Simulation summary

| crystal | space group | functional | remark | harmonic mean of the directional hole effective masses [m₀] |
|---|---|---|---|---|
| CaAg₂Se₂ | P3̄m1, no. 164 | mBEEF | - | 0.705 |
| Sr₄Ti₂MoRuO₁₂ | I4/mmm, no. 139 | OFR2 | doubtful | 3.210 |
| SnTaNbO6 | Cm | GGA-PBEsol | - | 1.850 |
| Mg₂HfGeO₆ | R3, no. 146 | r²SCAN | doubtful | 1.685 |